## W2OsB2 in Pnnm, (221) surface
r2SCAN meta-GGA results
workfunction: 4.97 eV